Simulation summary

chalcopyrite lithium indium telluride (space group I4̄2d, #122) | PET-OMAD-S (machine-learned potential) | elastic modulus C44: 16.00 GPa | highest zone-center phonon frequency of the computed cell: 330.6 cm-1 | ν_VRH: 0.307 | polycrystalline longitudinal sound velocity: 2.974 km/s | S-wave velocity of the polycrystalline material: 1.571 km/s | Θ_D (elastic): 164.0 K
TiNbCo6 (space group P-6m2) | SevenNet-l3i5 (machine-learned potential) | elastic modulus C44: 49.26 GPa | ν_VRH: 0.383 | polycrystalline longitudinal sound velocity: 5.739 km/s | S-wave velocity of the polycrystalline material: 2.499 km/s | Θ_D (elastic): 368.1 K
NbMo2CN2 (space group P-6m2) | PET-OMat-S (machine-learned potential) | elastic modulus C44: 198.5 GPa | ν_VRH: 0.241 | polycrystalline longitudinal sound velocity: 8.561 km/s | S-wave velocity of the polycrystalline material: 5.000 km/s | Θ_D (elastic): 752.7 K
L10 titanium aluminide, P = 4 GPa | PET-OMAD-S (machine-learned potential) | elastic modulus C44: 121.9 GPa | ν_VRH: 0.271 | polycrystalline longitudinal sound velocity: 7.253 km/s | S-wave velocity of the polycrystalline material: 4.066 km/s | Θ_D (elastic): 543.4 K; vs measured: TiAl (γ, P4/mmm) at ambient pressure: Poisson's ratio 0.238